Simulation summary

hexagonal CdAg₃ (P6₃/mmc), neutral point defect Ag_Cd, 24-atom host supercell, Ag-rich regime by r2SCAN → formation energy -0.02 eV
S-phase Al₂CuMg, neutral point defect V_Cu, 32-atom simulation cell, with respect to the elemental phases by r2SCAN → formation energy 1.36 eV
rhombohedral Nb₂Li₁₆N₈O (R3̄), neutral point defect Fᵢ, 27-atom simulation cell, with respect to the elemental phases by SevenNet-0 (machine-learned potential) → formation energy -2.62 eV
triclinic ordered In₀.₄Al₀.₆Sb (P1), neutral point defect V_Sb (site 5 of 5), 30-atom simulation cell, with respect to the elemental phases by PBE (remark: doubtful) → formation energy 2.88 eV
tetragonal Al₆WNb (P4/mmm), neutral point defect V_Al (next to 8 Al, 2 Nb and 2 W), 32-atom simulation cell, with respect to the elemental phases by MS2 (remark: doubtful: it includes the strain energy of another functional's geometry) → formation energy 1.35 eV
monoclinic ordered CdAs₀.₅P₁.₅ (C2), neutral point defect Cdᵢ, 24-atom simulation cell, with respect to the elemental phases by LDA (remark: doubtful: it includes the strain energy of another functional's geometry) → formation energy 0.93 eV
orthorhombic ZnNa₂S₂ (Ibam), neutral point defect V_S, 30-atom simulation cell, with respect to the elemental phases by PBE → formation energy 2.92 eV
monoclinic Co₃LiO₆ (C2/m), neutral point defect V_Co (site 2 of 2), 30-atom simulation cell, with respect to the elemental phases by WC (remark: doubtful: it includes the strain energy of another functional's geometry) → formation energy 3.84 eV